DFT results

| Crystal | Symmetry | System | Functional | Remark | Result |
|---|---|---|---|---|---|
| a-InGaZnO₄ cooled at a rate of 3 × 10¹² K/s | - | O atom (bonded to 2 In and 1 Ga; 1.77 Å from the defect) at interstitial H (charge +1; as a hydroxyl; nearest metals In at 2.3 Å, Zn at 2.4 Å, Zn at 2.4 Å, Ga at 2.7 Å and In at 2.8 Å) | HSE06 on r2SCAN geometries | such values missed their lab check; a learned potential made the glass; includes a lasting rearrangement of the glass | C_Q(¹⁷O) -4.92 MHz |
| 4H-SiC | P63mc | Pb on Si's site, 4H polytype, hexagonal (h) Si site, neutral | r2SCAN | - | Pb displacement from the ideal lattice site 0.01 Å |
| amorphous In-Ga-Zn oxide (In:Ga:Zn = 2:1:1) | - | O atom (bonded to 2 In, 1 Ga and 1 Zn; 3.32 Å from the defect) at an O vacancy (charge 0; the missing O was bonded to 1 In and 2 Ga; nearest metals Ga at 1.6 Å, Ga at 1.6 Å, In at 2.1 Å, Zn at 3.2 Å and In at 3.2 Å) | HSE06 on r2SCAN geometries | such values missed their lab check; a learned potential made the glass | C_Q(¹⁷O) -2.66 MHz |
| solid Hf(acac)3(OiPr) | - | molecular crystal, space group Pna21, 4 formula units per primitive cell, hypothetical packing copied from the Zr analogue | rev-vdW-DF2 | this method missed its lab check on differences between like compounds; this functional's sublimation energies depend on the pseudopotentials | magnitude of the static lattice energy (vibrations neglected) 149.9 kJ mol⁻¹; sublimation enthalpy at 298 K from the static energy with a −2RT correction 145.0 kJ mol⁻¹; energy required to separate the crystal into isolated molecules frozen at their crystal geometry 165.0 kJ mol⁻¹; energy change on relaxing an isolated molecule from its crystal geometry -15.1 kJ mol⁻¹ |
| hydrogenated amorphous silicon, with 10% H (modelled as H12Si108) | - | one NH3 molecule, at one cell's lowest site, centred 2.58 Å from the nearest atom of the undisturbed glass, closest contact H to H 1.88 Å | rev-vdW-DF2 on r2SCAN+rVV10 geometries | not checked against measurements; a learned potential made the glass; bonds of the glass change | solution energy (relative to the free gas, negative if bound) -1.15 eV |
| amorphous Ti₄₂C₁₇N₄₁ with one Ti atom replaced by Pt | - | averaged over sites | r2SCAN | not checked against measurements; a learned potential made the glass; some hops differ from the host atom's; some hops don't start from their lowest state; sites were chosen for an easy hop of the host's atom | E_bind to an adjacent Ti vacancy (> 0 for attraction) -0.14 eV; vacancy-assisted diffusion activation energy measured from the Ti self-diffusion value (difference of migration barriers, less the binding to the vacancy) -0.39 eV |
| Ag (silver) | Fm3̄m | Hᵢ, energetically preferred site, H with 6 neighboring Ag, referenced to H₂ gas | r2SCAN | - | E_sol (no ZPE) 0.74 eV; dissolution energy including zero-point vibrational energy 0.69 eV |
| isolated neutral B–Mo diatomic system | - | lowest-energy state found, zero impact parameter, as a function of c.m. collision energy | scalar-relativistic ωB97M-V | not checked against measurements | distance of closest approach r0 at E = 1 eV 1.403 Å; distance of closest approach r0 at E = 3 eV 1.335 Å; distance of closest approach r0 at E = 10 eV 1.198 Å; distance of closest approach r0 at E = 30 eV 1.015 Å; distance of closest approach r0 at E = 100 eV 0.790 Å; distance of closest approach r0 at E = 300 eV 0.579 Å |
| reaction MoF6(g) + 2 NH3(g) → Mo(s) + N2(g) + 6 HF(g) | - | - | RPBE//rev-vdW-DF2 | this method missed its lab check, putting depositions too far uphill | electronic energy change of the reaction, ΔE 2.75 eV; free energy change of the reaction at 200 °C, 1 bar of each gas -0.16 eV; free energy change of the reaction at 300 °C, 1 bar of each gas -0.71 eV; free energy change of the reaction at 400 °C, 1 bar of each gas -1.27 eV |
| Ru (0001), bare | - | reaction C4H10O3P* + H2 → BuPO3H2 + H* at a full inhibitor layer of butylphosphonic acid (bound by BuPO3H2 → PC4H10O3* + ½ H2; 5.7 per nm²), 1.57 nm² periodic slab model | r2SCAN+rVV10 | this method missed its lab check on layers' densities and losses; other bonds change too | reaction energy including product desorption, relative to the separated reactants 1.53 eV; gaseous product desorption energy 1.06 eV |
| Si(110), with one F on each top Si atom | - | etch step (*Si)SiF3 + HF(g) → *SiH + SiF4(g) (HF breaking the last Si-Si back bond; once the site has reacted with 2 F2), 1.25 nm² cell | r2SCAN+rVV10 | this method missed its lab check on barriers; a higher saddle may lie on the way; a lower path may exist; may include the relief of strain in an etched pit | activation energy of the reverse reaction starting from the adsorbed products 4.20 eV |
| Co–I bond cleavage in adsorbed CoI, leaving Co* and I*, on CoSi₂(111) with Si termination | - | - | optB88-vdW//rev-vdW-DF2 | the same calculation in rev-vdW-DF2 missed its lab check | barrier height from the adsorbed reactant to the transition state 0.33 eV |
| diamond (carbon) | - | interstitial Pd (Pdᵢ) diffusion, path: the lowest for long-range travel, charge 0 | r2SCAN | - | migration energy barrier 4.17 eV |
| the gas-phase dissociation ScOBr⁻ → ScO + Br⁻ | - | - | ωB97M-V//ωB97X-D3(BJ) | not checked against measurements | 0 K dissociation energy 2.21 eV |
| first transition state for hydrolysis of the Si-N bond of the SiCN cluster model Si(OH)₃-N(CH₃)₂ in aqueous solution | - | 3 further explicit waters, in pure water, associative path; at this point: Si-O forms and 2 H transfers | B3LYP-D4/C-PCM | - | Si–N distance to the leaving group 1.901 Å; magnitude of the imaginary frequency ν‡ 180 cm⁻¹; length of the forming Si–O bond 2.313 Å; forming bond–leaving group bond angle 176 deg |
| tetragonal (P42/nmc) HfO2 with Ca on 6.25% of the cation sites and compensating vacancies on 3.12% of the O sites | - | clamped to the polar phase's (001) plane at -2% biaxial strain, in its own lowest orientation, one quasi-random Hf30Ca2O62 cell | LDA | not checked against measurements; the tetragonal cell is distorted, and is tetragonal only on average | smallest pseudocubic lattice constant 4.881 Å; intermediate pseudocubic lattice constant 5.086 Å; longest pseudocubic lattice parameter 5.096 Å |
| gas-phase electron-impact dissociative ionization WO₂S + e⁻ → O⁺ + WOS + 2e⁻ | - | - | CCSD(T)//ωB97X-D3(BJ) | not checked against measurements; a ground state's spin is unsure | thermochemical threshold Eth(0 K) 19.92 eV |
| wurtzite Al₀.₆₇Sc₀.₃₃N with 8.33% Mg and 8.33% Si on the cation sublattice | - | no applied stress, one SQS realization with cell contents Al₂₄Sc₁₆Si₄Mg₄N₄₈ | HSE06 | this method missed its lab check | calculated band gap (counting any defect levels) 3.90 eV |
| OH-terminated a-SiO₂ (4.1 groups/nm²) following O–H* + Mo[NC(CH3)3]2[N(CH3)2]2(g) → O–Mo[NC(CH3)3]2[N(CH3)2]* + HN(CH3)2(g) | - | H2 adsorbed, A = 1.45 nm², P = 10 Pa | transition-state theory on rev-vdW-DF2//r2SCAN+rVV10 | not checked against measurements; one patch of a glass that a learned potential made; the slab has a lower form | log10 of the fractional coverage of physisorbed or chemisorbed intact molecules in equilibrium with the gas at 250 °C, not counting reactions -7.5 |
| gaseous InMe2(OiPr)⁺ | - | doublet, cation of: isopropoxodimethylindium | ωB97X-D3(BJ) | - | Hirshfeld atomic charge of In 0.76 e; Hirshfeld group charge of each methyl ligand -0.04 e; isopropoxide ligand charge (Hirshfeld) 0.32 e; net Hirshfeld spin population at the In site 0.01; Hirshfeld fragment spin population per methyl ligand 0.01; Hirshfeld spin population summed over the atoms of the isopropoxido ligand 0.97 |
| m-Hf₀.₅Zr₀.₅O₂ (010) slab in vacuum (P21/c, 3 cation layers) | - | alternating Hf and Zr planes, bare surfaces | r2SCAN+rVV10 | not checked against measurements; it may have no barrier to the lower form; only metastable | cation layer 1 effective coordination number (layers numbered from the higher-vacuum-level side) 4.6; cation layer 2 effective coordination number (layers numbered from the higher-vacuum-level side) 6.0; cation layer 3 effective coordination number (layers numbered from the higher-vacuum-level side) 5.1 |
| gas-phase ion-pair formation e⁻ + GaF3(PMe3) → GaF2(PMe3)⁺ + F⁻ + e⁻ | - | - | B2GP-PLYP-D3(BJ)//ωB97X-D3(BJ) | not checked against measurements | thermochemical threshold Eth(0 K) 8.44 eV |
| non-crystalline Si₃N₄ with 4.3 surface NH₂ and 4.3 surface NH per square nanometer | - | reaction N-H* + TaCl5 → N-TaCl4* + HCl, A = 1.16 nm², P = 10 Pa | transition-state theory on optB88-vdW//r2SCAN+rVV10 | not checked against measurements; its edge-sharing tetrahedra may be unusually reactive; one patch of a glass that a learned potential made; the adsorbed by-product has given its proton to another atom; the slab has a lower form | kB T² d ln k_des/dT for the gaseous product at 250 °C 0.70 eV; log10 k_des (k_des in s⁻¹) for the gaseous product at 250 °C 9.4 |
| non-crystalline In-Zn oxide of metal composition In:Zn = 1:3 | - | O atom (neighbours Zn at 1.84 Å (which has 3 O), Zn at 2.01 Å (4 O), Zn at 2.08 Å (4 O), Zn at 2.35 Å (5 O); 3.54 Å from the defect) at an O vacancy (charge +2; the missing O was bonded to 1 In and 3 Zn; nearest metals In at 2.1 Å, Zn at 2.3 Å, Zn at 2.7 Å, Zn at 3.1 Å and Zn at 3.2 Å) | r2SCAN with a full core hole | such values missed their lab check; a learned potential made the glass | O K-edge XAS onset shift vs. the same atom in the defect-free structure -0.43 eV; O K-edge NEXAFS centroid shift referenced to the same atom without the defect -0.33 eV |